First-principles data

With SevenNet-l3i5 (machine-learned potential), we obtain for monoclinic TaMo5 intermetallic [P2/m] (ε_[010] = -1.5%, uniaxial) an E_strain of 1.645 meV/atom and a σ (uniaxial, tension positive) of -2.147 GPa.